First-principles data

| formula | theory | remark | reaction energy (each species adsorbed separately) [eV] |
|---|---|---|---|
| the reaction CH2CO* → CH2C* + O* on Mo(111) | optB88-vdW//rev-vdW-DF2 | not checked against measurements | -1.06 |
| elementary step CCHC(C)CHO* + * → CCHC(C)CO* + H* on Ru(10-11) | RPBE//rev-vdW-DF2 | not checked against measurements | 0.06 |